Calculated properties

diffusive transport of bismuth along the Rh(111)/TiN(111) coincidence interface (TiN terminated by Ti), 16:13 heterointerface supercell, azimuthal angle 13.9°, misfit strain of -0.4% and -0.4% accommodated in TiN / DFT-r2SCAN (remark: this method missed its lab check; an idealized interface) / ΔE$_{sub}$ of Bi relative to the most stable Bi state there: 0.00 eV / energy of the Bi_Rh–V_Rh pair relative to the most stable Bi state there: 1.00 eV